First-principles data

germanium diselenide (space group P-3m1, no. 164) | rVV10 | DOS within ~0.2 eV of EF 0.365 states/eV per atom | Hill shear modulus 12.34 GPa | VRH Young's modulus 33.21 GPa | C11 93.12 GPa | C12 36.91 GPa | C13 31.26 GPa [measured: GeSe2 (amorphous): shear modulus 10 GPa, Young's modulus 27.5 GPa]
HgLa2GeO6 (space group P4/mmm, no. 123) | WC | volume 14 A^3/atom
Zr2LaNaO6 (space group Imm2, no. 44), +3.6% biaxial strain in the (001) plane | r²SCAN | energy difference ΔE with respect to the unstrained lattice 26.33 meV atom⁻¹ | mean in-plane normal stress in the tension-positive convention 8.213 GPa
Si5C3 (space group Pm, no. 6), +1% uniaxial strain along [100] | r²SCAN | lattice parameter a 5.792 Å | b 3.170 Å | lattice parameter c 5.894 Å | ρ 2.864 g cm⁻³ | average nearest-neighbor distance 1.845 Å | minimum distance from Si to its nearest neighbors 1.847 Å
VW2CN2 (space group Cm) | r²SCAN | DOS within ~0.2 eV of EF 0.326 states/eV per atom
InGa5N6 (space group R3, no. 146) | GGA-PBEsol | electron band mass 0.14 m_0
α-PdCl2 (space group Pnnm), on the lattice of CrCl2 | GGA-PBEsol (remark: doubtful) | DOS within ~0.4 eV of EF 0.320 states/eV per atom
MoTi3CrN5 (space group I4mm, no. 107) | PET-OMat-S (machine-learned potential) (remark: not the ground state) | formation energy per atom -1.2 eV atom⁻¹